We ran r²SCAN+rVV10 on the (101) surface of tetragonal Rb2TeI6 (P4/mnc) (ending in I over RbI, from the bulk band edges) and found that its electron affinity χ is 4.23 eV.

We ran r²SCAN on a random solid solution of SrxBa1−xGd2O4 (x = 0.375) (#62) and found that its ΔH_mix is 4.3 meV atom⁻¹, its interaction parameter Ω is 0.130 eV per shared site, its net magnetic spin moment μ_spin is 0.00 μB per atom, its density ρ is 7.47 g cm⁻³ and its relative volume deviation from Vegard's law is 0.2 %.

We ran r²SCAN with HSE06 band edges on an As-on-Al antisite in ordered AlAs0.5P0.5 (#115) (at the allowed chemical potentials that minimize its formation energy) and found that its E_form (EF at midgap) is 1.40 eV.

We ran r²SCAN with HSE06 band edges on a Sb substitutional on Ge in Ag2MgGeS4 (#82) and found that its ZPL position for hole capture by a center of charge 0 is 1.35 eV, its dFC (hole capture, initial charge state 0) is 0.38 eV, its ⟨ħω⟩ (h⁺ capture, initial q = 0) is 34 meV, its Huang–Rhys factor S (lower bound, hole capture, q = 0) is 11.2, its classical activation energy for non-radiative capture of a hole by the defect with charge 0 is 0.61 eV and its peak photon energy emitted if hole capture by the 0 charge state is radiative is 0.97 eV.